Computed values

In on ZnS(110) was studied in r2SCAN, where its interfacial energy σ equals -0.0458 J m-2.
the BeTe(110)–Sc interface was studied in r2SCAN, where its interfacial energy σ equals -1.15 J m-2.
the Cd$_{2}$SeTe(110)–HfSi interface was studied in r2SCAN, where its interfacial energy σ equals 0.675 J m-2.
Within r2SCAN, the GaSb(110)–Al interface is found to have an interfacial energy σ of 0.902 J m-2.
Within r2SCAN, the Ga$_{2}$AsSb(001)–VSi$_{2}$ interface is found to have an interfacial energy σ of 1.84 J m-2.
the GaP(100)–NbB$_{2}$ interface was studied in r2SCAN, where its interfacial energy σ equals 1.03 J m-2.
Within r2SCAN, the BAs(001)–HfSi interface is found to have an interfacial energy σ of 0.854 J m-2.
Na on AlSb(001) was studied in r2SCAN, where its interfacial energy σ equals -0.868 J m-2.
Within r2SCAN, the Si(110)–Ni$_{3}$Si interface is found to have an interfacial energy σ of 0.649 J m-2.
the Ga$_{2}$AsSb(110)–V interface was studied in r2SCAN, where its interfacial energy σ equals 0.568 J m-2.
Within r2SCAN, the BAs(001)–Bi interface is found to have an interfacial energy σ of 0.666 J m-2.
Within r2SCAN, the InGaP$_{2}$(110)–Tm interface is found to have an interfacial energy σ of -3.70 J m-2.
the Si(100)–Gd interface was studied in r2SCAN, where its interfacial energy σ equals -2.05 J m-2.
the BP(110)–Ru interface was studied in r2SCAN, where its interfacial energy σ equals 1.77 J m-2.
the AlGaAs$_{2}$(001)–Hf interface was studied in r2SCAN, where its interfacial energy σ equals -0.475 J m-2.
Within r2SCAN, GdSi on GaP(001) is found to have an interfacial energy σ of -0.373 J m-2.
Within r2SCAN, the AlGaAs$_{2}$(001)–ErAs interface is found to have an interfacial energy σ of 0.866 J m-2.
GdSi on GaAs(110) was studied in r2SCAN, where its interfacial energy σ equals -0.650 J m-2.
Within r2SCAN, the GaP(100)–Sn interface is found to have an interfacial energy σ of 0.539 J m-2.
the Cd$_{2}$SeTe(001)–Y$_{3}$Si$_{5}$ interface was studied in r2SCAN, where its interfacial energy σ equals -0.340 J m-2.
Within r2SCAN, the Si(110)–Li interface is found to have an interfacial energy σ of -0.495 J m-2.
the CdS(10$\bar{1}$0)–Ru interface was studied in r2SCAN, where its interfacial energy σ equals 1.34 J m-2.
the AlAs(001)–Ca interface was studied in r2SCAN, where its interfacial energy σ equals -2.31 J m-2.
Within r2SCAN, the InP(100)–HfC interface is found to have an interfacial energy σ of 0.664 J m-2.